Simulation summary

When a C atom (in C2H5Ga; bonded to 2 H, C and Ga) of reacted GaEt3 (split into C2H5Ga (on Ni) and 2 × C2H5 (on Si)) on clean NiSi(010) (Pnma setting, b the shortest axis) (adsorbed at a surface density of 0.89 × 10¹⁴ per cm²) is calculated with PBEsol ΔSCF on r2SCAN+rVV10 geometries (remark: its lab check passed, but had no case like this; the thin slab distorts; the surface is metastable, as it has a lower form; other products may be lower), the C 1s core-level binding energy relative to E<sub>F</sub> (calibrated against one experimental peak) is 284.15 eV. When the gas-phase dissociative ionization e⁻ + Zn(CH2Ph)Cl → Zn(CH2Ph)⁺ + Cl + 2 e⁻ is calculated with r2SCAN-D4//ωB97X-D3(BJ) (remark: not checked against measurements), the 0 K thermochemical threshold energy is 11.24 eV.